Calculated properties

- gaseous CrOF2, name: difluorooxochromium: binary-encounter-Bethe (BEB) theory on G0W0 levels//ωB97X-D3(BJ) (remark: not checked against measurements) total electron-impact ionization cross section Q_ion(100 eV) 7.07 Å², total electron-impact ionization cross section Q_ion(200 eV) 6.53 Å², total electron-impact ionization cross section Q_ion(500 eV) 4.37 Å², total electron-impact ionization cross section Q_ion(1000 eV) 2.80 Å²
- gaseous NbCl4(OiPr), name: tetrachloro(isopropoxo)niobium: binary-encounter-Bethe (BEB) theory on Hartree-Fock orbitals with an ωB97M-V threshold (remark: not checked against measurements) total electron-impact ionization cross section Q_ion(100 eV) 23.6 Å², total electron-impact ionization cross section Q_ion(200 eV) 18.9 Å², total electron-impact ionization cross section Q_ion(500 eV) 11.1 Å², total electron-impact ionization cross section Q_ion(1000 eV) 6.73 Å²
- gaseous TaCl4(NMe2), name: tetrachloro(dimethylamido)tantalum: binary-encounter-Bethe (BEB) theory on G0W0 levels//ωB97X-D3(BJ) (remark: not checked against measurements) total electron-impact ionization cross section Q_ion(100 eV) 25.5 Å², total electron-impact ionization cross section Q_ion(200 eV) 19.8 Å², total electron-impact ionization cross section Q_ion(500 eV) 11.5 Å², total electron-impact ionization cross section Q_ion(1000 eV) 6.89 Å²
- gaseous BCl3(NHMe2), name: trichloro(dimethylamine)boron: binary-encounter-Bethe (BEB) theory on G0W0 levels//ωB97X-D3(BJ) (remark: not checked against measurements) total electron-impact ionization cross section Q_ion(100 eV) 20.0 Å², total electron-impact ionization cross section Q_ion(200 eV) 15.6 Å², total electron-impact ionization cross section Q_ion(500 eV) 8.96 Å², total electron-impact ionization cross section Q_ion(1000 eV) 5.39 Å²
- gaseous GaCl3(OMe2), name: trichloro(dimethyl ether)gallium: binary-encounter-Bethe (BEB) theory on G0W0 levels//ωB97X-D3(BJ) (remark: not checked against measurements) total electron-impact ionization cross section Q_ion(100 eV) 19.6 Å², total electron-impact ionization cross section Q_ion(200 eV) 15.8 Å², total electron-impact ionization cross section Q_ion(500 eV) 9.49 Å², total electron-impact ionization cross section Q_ion(1000 eV) 5.86 Å²
- gaseous CHF2Br, name: bromodifluoromethane: binary-encounter-Bethe (BEB) theory on G0W0 levels//ωB97X-D3(BJ) (remark: not checked against measurements) total electron-impact ionization cross section Q_ion(100 eV) 8.05 Å², total electron-impact ionization cross section Q_ion(200 eV) 6.76 Å², total electron-impact ionization cross section Q_ion(500 eV) 4.18 Å², total electron-impact ionization cross section Q_ion(1000 eV) 2.59 Å²
- gaseous RuO2H, name: hydridodioxoruthenium: binary-encounter-Bethe (BEB) theory on G0W0 levels//ωB97X-D3(BJ) (remark: not checked against measurements) total electron-impact ionization cross section Q_ion(100 eV) 8.35 Å², total electron-impact ionization cross section Q_ion(200 eV) 7.13 Å², total electron-impact ionization cross section Q_ion(500 eV) 4.46 Å², total electron-impact ionization cross section Q_ion(1000 eV) 2.77 Å²
- gaseous SiF2I2, name: difluorodiiodosilane: binary-encounter-Bethe (BEB) theory on G0W0 levels//ωB97X-D3(BJ) (remark: not checked against measurements) total electron-impact ionization cross section Q_ion(100 eV) 13.8 Å², total electron-impact ionization cross section Q_ion(200 eV) 10.7 Å², total electron-impact ionization cross section Q_ion(500 eV) 6.27 Å², total electron-impact ionization cross section Q_ion(1000 eV) 3.80 Å²